We ran r2SCAN on HSE06 geometries on the V<sub>Si</sub>–Sb<sub>Si</sub> complex in Si (silicon) (charge 0, spin 1/2, about Cs symmetry, nucleus: Si with 4 Si at 2.36 Å, 3.83 Å from the atom with the most spin) (remark: the ground state is unsure) and found that its atomic spin population (Voronoi partitioning) is 0.038 electrons.

We ran r²SCAN on an In atom (bonded to 5 O; to 6 O without the defect; 2.60 Å from the defect) at an O vacancy (charge +2; the missing O was bonded to 2 In and 2 Ga; nearest metals Ga at 2.3 Å, In at 2.3 Å, Ga at 2.6 Å, In at 2.6 Å and In at 3.4 Å) in a-In–Ga–Zn–O with cation ratio In:Ga:Zn = 4:2:3 (remark: such values missed their lab check, which had only other elements; a learned potential made the glass; the sign means little, as η is near 1) and found that its ¹¹⁵In C_Q is -302 MHz and its electric field gradient asymmetry parameter is 0.97.

When the reaction SiClOH* → SiOH* + Cl* on Si-terminated hexagonal MoSi2(10-11) is calculated with harmonic transition-state theory on RPBE//rev-vdW-DF2, the log10(k<sub>1</sub>/s⁻¹), forward step, T = 200 °C is 10.1, the log10(k<sub>1</sub>/s⁻¹), forward step, T = 300 °C is 10.8, the log10(k<sub>1</sub>/s⁻¹), forward step, T = 400 °C is 11.2 and the log₁₀(k_−1/s⁻¹), reverse step, per site with θ = 1 for each reacting adsorbate, T = 300 °C is 7.8.

When the reaction Sn (adatom) + Si (top layer) → Sn (top layer) + Si (adatom) (an adatom's exchange into the top layer) on clean Si(001)-(2×1) under −1.5% biaxial strain (2.29 nm² cell) is calculated with rev-vdW-DF2//r2SCAN+rVV10 (remark: not checked against measurements; a bare dimer is flat rather than buckled in some state; a spin crossing wasn't calculated; its electronic state is in doubt), the transition-state energy relative to an intermediate is 1.07 eV, the E<sub>a</sub>,rev is 0.98 eV and the overall barrier height, largest energy difference between any state and a later, higher one is 1.23 eV.